Calculated properties

- ordered Cs0.5Li0.5BeCl3 in P1, no. 1, gap: G0W0, wavelength: 157, thickness: 500: r2SCAN+rVV10 with independent particles and G0W0's gap, at 157 nm index of refraction at λ = 157 nm (if hν is below the direct bandgap) 1.84, refractive-index anisotropy Δn at 157 nm (when below the direct energy gap) 0.014